Computed values

formula & symmetry & system & functional & remark & result \\
\hline
α-WB & I41/amd & (110) top surface, current along [1-10], single crystal with fully diffuse surfaces & r²SCAN + a Boltzmann size-effect model & not checked against measurements; its bulk resistivity comes from a calculation that missed its lab check & film resistivity ρ at t = 5 nm, T = 295 K 19.8 micro-ohm cm; film resistivity ρ at t = 10 nm, T = 295 K 16.5 micro-ohm cm; film resistivity ρ at t = 20 nm, T = 295 K 14.8 micro-ohm cm \\
MoPt2-type WPt$_{2}$ & - & Fuchs–Sondheimer p = 0, no grain-boundary scattering, averaged over orientations & RPBE + a Boltzmann size-effect model & not checked against measurements; its bulk resistivity comes from a calculation that missed its lab check & film resistivity ρ at t = 5 nm, T = 295 K 37.5 micro-ohm cm; film resistivity ρ at t = 10 nm, T = 295 K 30.7 micro-ohm cm; film resistivity ρ at t = 20 nm, T = 295 K 27.1 micro-ohm cm; film resistivity ρ at t = 50 nm, T = 295 K 25.1 micro-ohm cm \\
CaAg2 & Imma & (101) top surface, current along [11-1], single crystal with fully diffuse surfaces & r²SCAN + a Boltzmann size-effect model & not checked against measurements; its bulk resistivity comes from a calculation that missed its lab check & film resistivity ρ at t = 5 nm, T = 295 K 23.5 micro-ohm cm; film resistivity ρ at t = 10 nm, T = 295 K 16.4 micro-ohm cm; film resistivity ρ at t = 20 nm, T = 295 K 12.4 micro-ohm cm \\
delafossite CoPtO$_{2}$ & - & monocrystalline with (10$\bar{1}$1) top facet, current flow along [$\bar{1}$2$\bar{1}$0], zero surface specularity & r²SCAN + a Boltzmann size-effect model & not checked against measurements; its bulk resistivity comes from a calculation that missed its lab check & film resistivity ρ at t = 5 nm, T = 295 K 8.83 micro-ohm cm; film resistivity ρ at t = 10 nm, T = 295 K 6.04 micro-ohm cm; film resistivity ρ at t = 20 nm, T = 295 K 4.47 micro-ohm cm \\